First-principles data

## NiAl₅ (I4/mcm)
r²SCAN+SOC results
mean density of states in a window of roughly ±0.4 eV centred on E_F: 0.267 states/eV per atom

## ZnGa5O8 (I-4m2), neutral H interstitial, 28-atom cell
HSE results
mean density of states in a window of roughly ±0.4 eV centred on E_F: 0.040 states/eV per atom

## La2Pd2Au3 (C2/m), neutral Pd-on-Au antisite (12-fold site), 28-atom cell
r²SCAN+D3(BJ) results
mean density of states in a window of roughly ±0.4 eV centred on E_F: 0.439 states/eV per atom

## Cu₉Zn₂Ge (P4/mmm), Al(Zn) defect, 1 out of 8
SG4 results
mean density of states in a window of roughly ±0.4 eV centred on E_F: 0.291 states/eV per atom

## Ti6Pb2O (P-3m1)
GGA-PBEsol results
mean density of states in a window of roughly ±0.4 eV centred on E_F: 1.050 states/eV per atom

## Zr₂Co₂Al (Immm), neutral Bᵢ defect, simulation box of 30 atoms
HSE results
mean density of states in a window of roughly ±0.4 eV centred on E_F: 0.501 states/eV per atom

## Sr₃Ag₂In₉ (C2/m), neutral In(Sr) defect (17-fold site), simulation box of 28 atoms
HSE results
mean density of states in a window of roughly ±0.4 eV centred on E_F: 0.260 states/eV per atom

## theta-Al₂Cu, vanadium-for-copper substitution, V doping level: 6.25%
r²SCAN results
mean density of states in a window of roughly ±0.4 eV centred on E_F: 0.362 states/eV per atom

## shandite Co3Sn2Se2 (R-3m)
HSE results
mean density of states in a window of roughly ±0.4 eV centred on E_F: 0.227 states/eV per atom
spin polarization around the Fermi energy: 26.83 %
maximum atom-resolved spin moment: 1.815 μB

## Nb₉NiPt₁₇ (Imm2)
GGA-PBEsol results
mean density of states in a window of roughly ±0.4 eV centred on E_F: 0.565 states/eV per atom

## AgMnSnSe₄ (Imma)
HSE results
mean density of states in a window of roughly ±0.4 eV centred on E_F: 0.205 states/eV per atom
spin polarization around the Fermi energy: 47.83 %
maximum atom-resolved spin moment: 3.943 μB

## Nb₆Mo₅Pt (C2/m), neutral Mo(Nb) defect (next to 6 Mo, 6 Nb and 2 Pt), simulation box of 24 atoms
r²SCAN results
mean density of states in a window of roughly ±0.4 eV centred on E_F: 0.586 states/eV per atom

## MgAu₇Al₂ (Fmmm), Zn(Au) defect (11-fold site), 1 out of 21
HSE results
mean density of states in a window of roughly ±0.4 eV centred on E_F: 0.239 states/eV per atom

## SrNi₄O₈ (R3̄m), Co(Ni) defect (site 1 of 2), Co doping level: 6.25%
GGA-PBEsol results
mean density of states in a window of roughly ±0.4 eV centred on E_F: 0.636 states/eV per atom
spin polarization around the Fermi energy: 40.58 %
total spin magnetic moment of the cell: 6.648 μB
maximum atom-resolved spin moment: 1.034 μB

## Sc₃RuCoAl₂Ga₂ (Pm)
optPBE-vdW results
mean density of states in a window of roughly ±0.4 eV centred on E_F: 0.585 states/eV per atom
alloy formation enthalpy from the P6̄ parent compounds Sc₃RuCoGa₄ and Sc₃RuCoAl₄: -24.45 meV atom⁻¹

## Mg2Y3In (P-3m1)
HSE results
mean density of states in a window of roughly ±0.4 eV centred on E_F: 0.622 states/eV per atom